Nb(110) with 0.8 Br per nm² on its terrace, etch step *NbBr2 + *Br → NbBr3(g) (the Nb is an adatom, and takes Br from the terrace), 1.23 nm² cell / r2SCAN+rVV10 (remark: not checked against measurements; a higher saddle may lie on the way) / activation barrier: 0.47 eV / reverse barrier (from the adsorbed products): 0.06 eV
interstitial O near the interface of amorphous Al2O3 on monolayer MoS2, 2.1 Å into the amorphous Al2O3 from interface 1, bonded to 1 Al + 1 O at charge +2, bonded to 2 Al + 1 H at charge -2, Fermi level at the VBM of monolayer MoS2, against O2 molecules / HSE06+D3(BJ) (remark: one site in one model; its depth differs with its charge; not checked against measurements) / formation energy (charge +1): 1.28 eV
hydrogen interstitial defect in amorphous In-Ga-Zn oxide of metal composition In:Ga:Zn = 1:2:1, 171-atom supercell, sample 8 / DD-PBE0 + transition-state theory with r2SCAN prefactors (remark: a learned potential made the glass; the activation energy is too high, to judge by measurements) / log10 of the defect's diffusivity in cm²/s (charge +1, at 100 °C): -20.8 / log10 of the defect's diffusivity in cm²/s (charge +1, at 200 °C): -16.7 / log10 of the defect's diffusivity in cm²/s (charge +1, at 300 °C): -14.0 / log10 of the defect's diffusivity in cm²/s (charge +1, at 400 °C): -12.1
MoBr* dissociation to Mo* and Br* on the Mo(111) surface / harmonic transition-state theory on RPBE//rev-vdW-DF2 (remark: only an estimate, as no saddle converged) / log10 of the forward rate constant in s⁻¹ (200 °C): 8.0 / log10 of the forward rate constant in s⁻¹ (300 °C): 8.8 / log10 of the forward rate constant in s⁻¹ (400 °C): 9.3 / log10 of the backward rate constant in s⁻¹ (300 °C, per site at unit coverages): 9.6
the gas-phase protolysis W(NH2)2Br3 + NH3 → W(NH2)3Br2 + HBr / transition-state theory with Eckart tunneling on r2SCAN-D4//ωB97X-D3(BJ) (remark: the same calculation in ωB97M-V missed its lab check on rates; strong spin-orbit coupling is left out) / log10 of the rate constant in cm³ molecule⁻¹ s⁻¹ (100 °C, high-pressure limit): -14.5 / log10 of the rate constant in cm³ molecule⁻¹ s⁻¹ (200 °C, high-pressure limit): -13.9 / log10 of the rate constant in cm³ molecule⁻¹ s⁻¹ (300 °C, high-pressure limit): -13.7 / log10 of the rate constant in cm³ molecule⁻¹ s⁻¹ (400 °C, high-pressure limit): -13.6
tetragonal (P42/nmc) Hf0.5Zr0.5O2 with Tb on 18.8% of the cation sites and compensating vacancies on 4.69% of the O sites, stress-free, one quasi-random Hf13Zr13Tb6O61 cell / r2SCAN+rVV10 (remark: not checked against measurements; the tetragonal cell is distorted, and is tetragonal only on average; nearer to cubic than to tetragonal) / Hill bulk modulus: 207 GPa / Hill shear modulus: 88 GPa
uncovered (111) face of silver, surface Ag atom (bonded to 9 Ag, and to Cl and Mo of the adsorbate; level with the adsorbate-free surface's top heavy atom) beside the adsorbed product of the step MoCl5 → MoCl4* + Cl*, coverage = 0.87/nm2 / r2SCAN ΔSCF on r2SCAN+rVV10 geometries (remark: its lab check passed, but had no case like this; may be in another magnetic state; the product may have lower forms; may include a change of magnetic state) / core-level Ag 3d5/2 binding energy (from the Fermi level, calibrated to one measured line): 366.60 eV / core-level Ag 3d5/2 binding-energy shift (relative to the substrate's own line): -1.71 eV / final-state (screening) part of the Ag 3d5/2 shift (relative to the substrate's own line): -1.48 eV
amorphous oxide with a metal composition of In:Ga:Zn = 3:2:1, O atom (bonded to 1 In, 1 Ga and 1 Zn; 3.69 Å from the defect) at an O vacancy holding two H (charge 0; as two H on metals; the missing O was bonded to 1 In, 1 Ga and 1 Zn; nearest metals Ga at 1.8 Å, Zn at 1.9 Å, In at 2.2 Å, Ga at 3.2 Å and Ga at 3.5 Å) / DFT (r2SCAN) (remark: such values missed their lab check; a learned potential made the glass) / quadrupole coupling C_Q of ¹⁷O: 4.87 MHz / field-gradient asymmetry η: 0.67
hexagonal La2O3 in P-3m1, F_{O}–Ge_{La}, charge +1, spin 1/2, on the O site with 6 La at a mean 2.73 Å, about Cs symmetry, nucleus: La with 7 O at 2.36 to 2.78 Å, 3.92 Å from the atom with the most spin, mean of 2 alike / hybrid DFT (HSE06) (remark: this charge is never the stable one; the isotropic part lacks core polarization) / principal ¹³⁹La hyperfine value (smallest in size): 7.88 MHz / principal ¹³⁹La hyperfine value (middle in size): 8.10 MHz / principal ¹³⁹La hyperfine value (largest in size): 12.0 MHz
Ge(100)-(2×1), with one OH and one H on each dimer, and every OH on the same side of the row, surface Ge atom (bonded to 3 Ge, and to Cl of the adsorbate; 1.7 Å below the adsorbate-free surface's top heavy atom) beside reacted HfCl4 (split into Cl3HHfO (with OH from the slab, on O) and Cl (on Ge)), coverage 0.78 per nm² / r2SCAN on r2SCAN+rVV10 geometries (remark: other products may be lower) / Bader charge of Ge (ground state): 0.43 e / Bader charge of Ge (with the core hole, counting its charge): 0.18 e
W in Im-3m, adsorbed atomic F on the (110) surface, unreconstructed, with the step along [1-11], on the vicinal (5 4 -1) surface with terraces 11.6 Å wide, one F per 8.2 Å of step, with F in the terrace's middle, bonded to 3 W of the terrace / DFT-PBEsol (remark: converged only to about 0.04 eV) / change in the work function from the clean surface's: -0.02 eV
gaseous Nb(OMe)3, name: trimethoxoniobium / binary-encounter-Bethe (BEB) theory on G0W0 levels//ωB97X-D3(BJ) (remark: not checked against measurements) / total electron-impact ionization cross section at 50 eV: 20.1 Å² / total electron-impact ionization cross section at 70 eV: 21.2 Å² / total electron-impact ionization cross section at 100 eV: 20.8 Å² / total electron-impact ionization cross section at 200 eV: 16.7 Å² / total electron-impact ionization cross section at 500 eV: 9.96 Å² / total electron-impact ionization cross section at 1000 eV: 6.07 Å²